DFT results

Formula, Symmetry, System, Method, Formation energy from the elements [eV atom⁻¹], experiment
Cu2NiO3, C2, -, r2SCAN+U, -0.93, -
AgHg2Si2F13, P-1, -, HSEsol, -2.48, -
AuInHfO5, P21, -, r2SCAN meta-GGA, -2.03, -
Zn3HfS5, Pm, -, r2SCAN+rVV10, -1.15, -
TiSi2O5, P1, -, r2SCAN+U, -2.97, -
CaRu2Si, Pmma, -, r2SCAN meta-GGA, -0.15, -
W5O2N6, P63mc, -, HSE06 hybrid DFT, -0.79, -
GeTcO4, Cmmm, -, r2SCAN meta-GGA, -1.71, -
Al6TcO12, R-3, -, HSE06 hybrid DFT, -2.67, -
WMoO5, Pc, -, r2SCAN+rVV10, -2.23, -
LiVSiO4, Cmcm, -, r2SCAN meta-GGA, -2.75, -
V5Cr2B12, Immm, -, r2SCAN meta-GGA, -0.71, -
Hg4SiO4, P42/mmc, -, r2SCAN+rVV10, -1.11, -
K2Na7Sb3, P-3m1, -, HSEsol, -0.51, -
Y3RuSb4, R-3m, nonmagnetic calculation, r2SCAN+rVV10, -0.99, -
CaSi2Sb, P-1, -, r2SCAN meta-GGA, -0.45, -
K3DyF6, P-31m, -, r2SCAN meta-GGA, -3.52, -
SnO2 (tin(IV) oxide), I4/m, -, r2SCAN+U+rVV10, -1.86, "SnO2 (rutile, P42/mnm): formation enthalpy = -138.8 kcal/mol, or -2.006 eV/atom"
MgMn2Rh2P4, P21/m, -, r2SCAN+rVV10, -0.63, -
Mn2Au3Si, P63/mmc, -, r2SCAN meta-GGA, -0.17, -
Ag2Ta2Se5, P21/m, -, r2SCAN+rVV10, -0.65, -
IrZn2Sb, Cmc21, -, r2SCAN+rVV10, -0.24, -
LaNbSn2, Amm2, -, r2SCAN meta-GGA, -0.45, -
Ta2MoN, P4/nmm, -, r2SCAN meta-GGA, -0.71, -
EuCo2C2, I4/mmm, -, r2SCAN meta-GGA, -0.08, -
Na2AgCr2O8, C2/m, -, r2SCAN+U, -1.61, -
BiMo2O7, P21/m, -, r2SCAN+rVV10, -1.97, -
Cu2O(SeO4), C2/m, -, r2SCAN+rVV10, -0.73, -
C14H6N6Se, P-1, -, rev-vdW-DF2, 0.16, -
NiMn2O6, P42/mnm, -, r2SCAN+U, -1.40, -
Mg19Al2V6O28, R3, -, r2SCAN+U, -2.84, -
CoWO3(SeO4), Cm, -, r2SCAN+U+rVV10, -1.27, -